First-principles data

Calculations on W at the Al position (W<sub>Al</sub>) in wurtzite AlN (charge +1, spin 1, about C3v symmetry, nucleus: Al with 4 N at 1.89 to 1.91 Å, 3.26 Å from the atom with the most spin, mean of 3 alike) with HSE06 (remark: the sign means little, as η is near 1) yield an aluminum-27 nuclear quadrupole coupling eQV_zz/h of -1.64 MHz and an asymmetry of the EFG tensor of 0.91. Calculations on the Hf–Hf complex (Hf<sub>Al</sub>–Hf<sub>Al</sub>) in theta-Al<sub>2</sub>O<sub>3</sub> (charge +1, spin 1/2, on the Al site with 6 O at a mean 1.93 Å and the Al site with 6 O at a mean 1.93 Å, about Cs symmetry, nucleus: Al with 4 O at 1.74 to 1.78 Å, 3.28 Å from the atom with the most spin, mean of 2 alike) with HSE06 (remark: the sign means little, as η is near 1) yield an aluminum-27 nuclear quadrupole coupling eQV_zz/h of 8.32 MHz and an asymmetry of the EFG tensor of 0.92.